Simulation summary

1. Al3PtTaTi (110) [Amm2, #38], 8.2 Å slab: TASK density of states within about 0.2 eV of the Fermi level 0.508 states/eV per atom
2. SnInCu2 (100) [Pmmn, #59], 8.2 Å slab: HSE06 hybrid DFT (remark: doubtful) density of states within about 0.2 eV of the Fermi level 0.363 states/eV per atom
3. Pd6Pt2Nb (001) [C2/m, #12], 11.8 Å slab: r2SCAN+D3(BJ) density of states within about 0.2 eV of the Fermi level 0.871 states/eV per atom
4. GaRu2V2 (010) [Cmcm, #63], 10.6 Å slab: r2SCAN meta-GGA density of states within about 0.2 eV of the Fermi level 0.948 states/eV per atom
5. Rh5V4, (100)-oriented film, slab thickness ca. 8 Å, Miller indices {110} in the underlying cubic lattice, Ir substitution at the outermost Rh positions: rev-vdW-DF2 density of states within about 0.2 eV of the Fermi level 1.085 states/eV per atom
6. ZnAu2MgBa [I-4m2, #119]: HSE06 hybrid DFT density of states within about 0.2 eV of the Fermi level 0.358 states/eV per atom
7. NiAu6Cu5 [Immm], (001) surface, 17.9 Å film: HSE03 density of states within about 0.2 eV of the Fermi level 0.268 states/eV per atom
8. molybdenum boron carbide (Mo2BC) [Cmcm, #63]: HSE06 hybrid DFT density of states within about 0.2 eV of the Fermi level 0.293 states/eV per atom
9. PdIr8 [I4/mmm, #139]: DFT (PBEsol) density of states within about 0.2 eV of the Fermi level 1.034 states/eV per atom, shear modulus (Hill average) 207.6 GPa, Young's modulus (Hill average) 523.3 GPa, elastic constant C11 654.7 GPa, elastic constant C12 183.5 GPa, elastic constant C13 251.8 GPa
10. IrIn2 [Fm-3m], (110) surface, 6.7 Å film: optB88-vdW (remark: doubtful) density of states within about 0.2 eV of the Fermi level 0.500 states/eV per atom
11. Mo8WTa2 (100) [C2/m, #12], 15.5 Å slab: r2SCAN+SOC density of states within about 0.2 eV of the Fermi level 0.662 states/eV per atom
12. Cu2CaSrP2 [P-3m1, #164]: r2SCAN meta-GGA density of states within about 0.2 eV of the Fermi level 0.092 states/eV per atom
13. Al3Cu4Ag (11-20) [P3m1, #156], 4.1 Å slab: BEEF-vdW density of states within about 0.2 eV of the Fermi level 0.430 states/eV per atom
14. Ti4SbN2S [P-6m2, #187]: HSEsol density of states within about 0.2 eV of the Fermi level 0.357 states/eV per atom
15. Sc8C2O (110) [C2/m, #12], 5.6 Å slab: HSEsol density of states within about 0.2 eV of the Fermi level 0.699 states/eV per atom
16. Ir3Cr (111) [Pm-3m, #221], 4.4 Å slab: HSE06 hybrid DFT density of states within about 0.2 eV of the Fermi level 0.619 states/eV per atom, largest spin moment on one atom 3.182 μB
17. IrGe2 (110) [Fm-3m, #225], 16.7 Å slab: HSE06 hybrid DFT density of states within about 0.2 eV of the Fermi level 0.321 states/eV per atom
18. In4GeS3 (001) [Pmmn, #59], 8.5 Å slab: HSE06 hybrid DFT density of states within about 0.2 eV of the Fermi level 0.141 states/eV per atom
19. InPd2Zr (110) [P4/mmm, #123], 7.2 Å slab: LDA (VWN) density of states within about 0.2 eV of the Fermi level 0.758 states/eV per atom
20. CuRhTi (110) [I4mm, #107], 8.9 Å slab: r2SCAN meta-GGA density of states within about 0.2 eV of the Fermi level 0.790 states/eV per atom
21. Hf5N4 (10-11) [R-3m, #166], 11.0 Å slab: rev-vdW-DF2 (remark: doubtful: the cells may differ in a second way, such as a distortion that only some of them made, so their differences needn't come from the stated change) density of states within about 0.2 eV of the Fermi level 0.463 states/eV per atom
22. Ti2Hf2N3 (001) [C2/m, #12], 10.1 Å slab: optB88-vdW density of states within about 0.2 eV of the Fermi level 0.589 states/eV per atom
23. Bi2IrSc4 (101) [I4/mcm, #140], 12.3 Å slab: DFT-LDA density of states within about 0.2 eV of the Fermi level 0.704 states/eV per atom
24. AuTa, (101)-oriented film, slab thickness ca. 8 Å, Miller indices {221} in the underlying cubic lattice, Pd substitution at the outermost Au positions: r2SCAN meta-GGA density of states within about 0.2 eV of the Fermi level 0.437 states/eV per atom
25. Ru2WTa3 [P4/mmm, #123]: HSE06 hybrid DFT density of states within about 0.2 eV of the Fermi level 0.495 states/eV per atom
26. Al3CoTi4 (010) [Cm, #8], 4.5 Å slab: DFT-LDA density of states within about 0.2 eV of the Fermi level 1.421 states/eV per atom, spin polarisation near the Fermi level -0.91 %, largest spin moment on one atom 0.847 μB
27. Au2Ba3Ge4, (001)-oriented film, ~9 Å thick, indexed on the ordered crystal's axes: HSE03 density of states within about 0.2 eV of the Fermi level 0.585 states/eV per atom
28. Ru2Mo, (0001)-oriented film, ~13 Å thick, outermost Ru replaced by Ni: DFT-LDA density of states within about 0.2 eV of the Fermi level 0.886 states/eV per atom
29. In3Sc2 (100) [P4/m, #83], 10.6 Å slab: HISS density of states within about 0.2 eV of the Fermi level 0.518 states/eV per atom
30. Sc2MgB6, (10-10)-oriented film, ~14 Å thick ({11-20} of the parent hexagonal lattice): r2SCAN meta-GGA density of states within about 0.2 eV of the Fermi level 0.206 states/eV per atom
31. Sc5SiS5 (100) [C2/m, #12], 11.0 Å slab: BEEF-vdW density of states within about 0.2 eV of the Fermi level 0.357 states/eV per atom
32. AlAg4Au (010) [Cmmm, #65], 18.8 Å slab: MS0 density of states within about 0.2 eV of the Fermi level 0.311 states/eV per atom